DFT results

HSE06 run on MgTi₂C in R3̄m, neutral Mg vacancy, 28-atom cell, from the pure elements (remark: doubtful: it includes the strain energy of another functional's geometry) finished: E_f = 1.55 eV
optB88-vdW run on Zr₃Mo₃N₄ in R32, neutral interstitial H atom, 40-atom cell, from the pure elements (remark: doubtful: it includes the strain energy of another functional's geometry) finished: E_f = 0.10 eV